NbCu2 (Immm) / LDA / wavenumber of the lowest-lying optical phonon at the Brillouin zone centre (negative if imaginary) 141.3 cm⁻¹
HgGa2Te2Se2 (P1) / PBEsol / wavenumber of the lowest-lying optical phonon at the Brillouin zone centre (negative if imaginary) 43.27 cm⁻¹
ScIrRuB2 (I-4m2) / HSE06 / wavenumber of the lowest-lying optical phonon at the Brillouin zone centre (negative if imaginary) 151.1 cm⁻¹
CoNi3GeSi3 (R3) / PBEsol / wavenumber of the lowest-lying optical phonon at the Brillouin zone centre (negative if imaginary) 129.4 cm⁻¹
cadmium bromide, two-dimensional crystal, +2% uniaxial strain in its plane, at right angles to a shortest lattice vector, other dimensions held / LDA / wavenumber of the lowest-lying optical phonon at the Brillouin zone centre (negative if imaginary) 79.49 cm⁻¹
Ti5NbC3 (titanium niobium carbide) (P31m) / PET-OMAD-S (machine-learned potential) / wavenumber of the lowest-lying optical phonon at the Brillouin zone centre (negative if imaginary) 214.7 cm⁻¹
PdPt6Au2In3 (P3m1) / MACE-MPA-0 (machine-learned potential) / wavenumber of the lowest-lying optical phonon at the Brillouin zone centre (negative if imaginary) 27.74 cm⁻¹
MgMn5Te6 (P3m1) / SevenNet-0 (machine-learned potential) / wavenumber of the lowest-lying optical phonon at the Brillouin zone centre (negative if imaginary) 10.89 cm⁻¹